Calculated properties

Within DFT (r2SCAN), CsIn3F10 (space group No. 51) is found to have a B/G of 1.55, a longitudinal acoustic velocity of 4.19 km/s, a transverse sound velocity of 2.47 km/s, a mean sound speed of 2.73 km/s, a TD of 327 K and a minimum lattice thermal conductivity of 0.82 W m⁻¹ K⁻¹.